Computed values

When the thallium lead telluride Tl<sub>4</sub>PbTe<sub>3</sub> (space group No. 140) is calculated with DFT (r2SCAN), the lattice constant a is 8.951 Å and the unit-cell parameter c is 13.34 Å. When it is measured, a = 8.856 Å (tetragonal).
When a neutral Se vacancy (site 2 of 6) in Hf4PtSe6Te4 (space group P3m1) (45-atom cell, from the pure elements) is calculated with r2SCAN+SOC (remark: doubtful: it includes the strain energy of another functional's geometry), the energy of formation is 3.87 eV.
When a (100)-oriented surface of intermetallic Ta<sub>3</sub>Mo (space group No. 129) (9.7 Å slab) is calculated with DFT-PBEsol, the γ<sub>surf</sub> is 3.27 J/m2.
When intermetallic Sc<sub>4</sub>Pt<sub>3</sub>Sn (space group No. 25) is calculated with DFT (r2SCAN), the D(E) averaged from about 0.4 eV below to about 0.4 eV above E<sub>F</sub> is 0.644 states/eV per atom.